## a-HfO₂ with an OH site density of 6.7 sites/nm², reaction MoO2Br2 → MoO2Br* + Br*, surface cell area 1.19 nm²
optB88-vdW//r²SCAN+rVV10 results
remark: r2SCAN+rVV10 missed its lab check on barriers; a lower path may exist; one patch of a glass that a learned potential made; other bonds change too; the saddle may be that of another motion
activation barrier relative to the adsorbed state: 0.56 eV
apparent activation energy relative to the separated reactants: -1.21 eV

## Ne + Al system (two neutral atoms in free space), most stable electronic state found
scalar-relativistic r²SCAN results
ΔE from the lowest to the next-lowest electronic configuration found at R = 0.1 Å: 0.75 eV
ΔE from the lowest to the next-lowest electronic configuration found at R = 0.6 Å: 0.46 eV
ΔE from the lowest to the next-lowest electronic configuration found at R = 0.7 Å: 0.10 eV
ΔE from the lowest to the next-lowest electronic configuration found at R = 2.2 Å: 0.85 eV
ΔE from the lowest to the next-lowest electronic configuration found at R = 2.4 Å: 0.60 eV
ΔE from the lowest to the next-lowest electronic configuration found at R = 2.6 Å: 0.42 eV

## Hf₆NiSb₂ (space group P-62m, No. 189), r2SCAN-relaxed structure
LAK + Boltzmann transport with a constant mean free path results
remark: the same calculation in r2SCAN missed its lab check; so anisotropic that a polycrystal's value can lie far from the mean
weak-field ordinary Hall coefficient at 295 K with the magnetic field along the a axis: -0.506 ×10⁻¹⁰ m³/C
ordinary weak-field Hall coefficient at 295 K with the field along the c axis (negative for electron-like carriers): 60.5 ×10⁻¹⁰ m³/C
low-field ordinary Hall constant at 295 K, averaged over field directions (positive if hole-like): 19.8 ×10⁻¹⁰ m³/C

## amorphous ternary oxide containing gallium and zinc in a mole ratio of 2 to 1, Ga atom (bonded to 5 O; to 4 O without the defect; 2.51 Å from the defect) at interstitial H (charge -1; as a hydroxyl; nearest metals Ga at 2.4 Å, Ga at 2.4 Å, Ga at 2.5 Å, Ga at 2.5 Å and Ga at 2.6 Å)
HSE06 on r²SCAN geometries results
remark: such values missed their lab check; a learned potential made the glass; metals trap two of the electrons, and in HSE06 such forms are almost never as stable as charge +1
⁷¹Ga QCC (C_Q): 28.2 MHz